## copper (111) (clean starting surface, added iodine coverage 1.5 nm⁻²), recoil ejection of CuI from the surface, kick along the outward normal to the group CuI as a whole with ligands that it shared with its neighbours, which has 9 Cu-Cu and 2 I-Cu bonds to the surface and whose Cu lies 2.22 Å below the highest atom, 0.66 nm² cell at 0 K, one trajectory after a recoil of 5.343 eV
r²SCAN molecular dynamics results
kinetic energy of the CuI along the normal (at 248.76 fs): 0.44 eV
kinetic energy of the CuI along the normal (at 337.05 fs): 0.23 eV